Simulation summary

Task: estimate the r²SCAN result for RuNbO4 in R-3m.
Answer: average DOS within approximately ±0.4 eV of the Fermi level 0.753 states/eV per atom